DFT results

| compound | space group | method | result |
|---|---|---|---|
| ZnSnSbP | Cc, monoclinic | the study of doping limits (r2SCAN, against HSE06's band edges) | upper limit of the Fermi level under n-type doping, measured down from the CBM 0.15 eV; Fermi-level limit for hole doping, measured upward from the top of the valence band -0.29 eV |
| Cd₂Sn₂As₃P | C2, monoclinic | the study of doping limits (r2SCAN+rVV10, against HSE06's band edges) | upper limit of the Fermi level under n-type doping, measured down from the CBM -0.65 eV; Fermi-level limit for hole doping, measured upward from the top of the valence band -0.03 eV |
| stannite CuZn₂GaS₄ | - | the study of doping limits (r2SCAN+rVV10, against HSE06's band edges) | upper limit of the Fermi level under n-type doping, measured down from the CBM 0.908 eV; Fermi-level limit for hole doping, measured upward from the top of the valence band 0.35 eV |
| chalcopyrite BeSnAs₂ | - | the study of doping limits (r2SCAN+rVV10, against HSE06's band edges) | upper limit of the Fermi level under n-type doping, measured down from the CBM 0.115 eV; Fermi-level limit for hole doping, measured upward from the top of the valence band -0.40 eV |
| cubic antiperovskite Mg₃AsN | - | the study of doping limits (r2SCAN, against HSE06's band edges) | upper limit of the Fermi level under n-type doping, measured down from the CBM 0.33 eV; Fermi-level limit for hole doping, measured upward from the top of the valence band -0.13 eV; larger of the doping-limit offsets E_C − E_lim(n) and E_lim(p) − E_V 0.33 eV |
| Cd3BeS4 | I-42m | the study of doping limits (r2SCAN+rVV10, against HSE06's band edges) | upper limit of the Fermi level under n-type doping, measured down from the CBM -0.29 eV; Fermi-level limit for hole doping, measured upward from the top of the valence band 0.00 eV; min(n-type doping limit below CBM, p-type doping limit above VBM) -0.29 eV |
| zircon-type terbium arsenate | - | the study of doping limits (r2SCAN, against HSE06's band edges) | upper limit of the Fermi level under n-type doping, measured down from the CBM 0.53 eV |
| Cu2CdGeTe2Se2 | C2 | the study of doping limits (r2SCAN, against HSE06's band edges) | upper limit of the Fermi level under n-type doping, measured down from the CBM 0.20 eV; Fermi-level limit for hole doping, measured upward from the top of the valence band -0.02 eV |